DFT results

According to GGA-PBEsol, the band of the scissor of NH2 bonded to Si (3 modes per cell) at the reacting site before the step N-H* + SiMe3(NMe2) → N-SiMe3* + HNMe2 on dimerized Si(100)-(2×1) slab with one Si–NH2 and one Si–H bond per dimer (all Si–NH2 on the same side of the row) (1.2 nm² cell) (remark: not checked against measurements) has an IR intensity per cell from the dynamic dipole normal to the surface of 30 km/mol.
According to rev-vdW-DF2, the band of the antisymmetric deformation of CH3 bonded to Si (4 modes per cell) at the reacting site after the step O-H* + SiMe3(NMe2) → O-SiMe2(NMe2)* + CH4 on amorphous SiO2 with 4.1 OH per nm² (1.5 nm² cell) (remark: not checked against measurements; one small patch, and a learned potential made the glass; the product may have lower forms) has an IR intensity per cell from the dynamic dipole normal to the surface of 10 km/mol.